First-principles data

With r2SCAN on HSE06 geometries, we obtain for a Nb dopant on a Hf site complexed with a S dopant on an O site (Nb_Hf–S_O) in m-HfO₂ (charge -1, spin 1, on the O site with 3 Hf at a mean 2.08 Å, about C1 symmetry, nucleus: Hf with 7 O at 2.05 to 2.26 Å, 3.31 Å from the atom with the most spin) (remark: hardly checked against measurements for such a metal; the isotropic part lacks core polarization) an isotropic hyperfine coupling constant of ¹⁷⁷Hf of 4.28 MHz and a ¹⁷⁷Hf dipolar HFC A_dip (A∥ = A_iso + 2A_dip) of -0.12 MHz.
With HSE06, we obtain for an Al dopant on a Hf site complexed with a W dopant on a Hf site (Al_Hf–W_Hf) in ordered Hf₀.₅Zr₀.₅O₂ (space group Pc) (polar orthorhombic phase, Hf and Zr in alternate (001) planes, charge -2, spin 3/2, about C1 symmetry, nucleus: Hf with 7 O at 2.03 to 2.27 Å, 3.41 Å from the atom with the most spin) (remark: hardly checked against measurements for such a metal; the isotropic part lacks core polarization) an isotropic hyperfine coupling constant of ¹⁷⁷Hf of 5.17 MHz and a ¹⁷⁷Hf dipolar HFC A_dip (A∥ = A_iso + 2A_dip) of 0.21 MHz.